DFT results

* Pt₄SSe₇, neutral platinum-on-selenium antisite defect (site 1 of 5) in a sheet, calculated in a cell of 24 atoms: DFT-PBE geometric thickness (center to center of the outermost atoms) 2.726 Å, mean outward NN displacement Δr around the defect 0.004 Å, max. displacement of host atoms 0.029 Å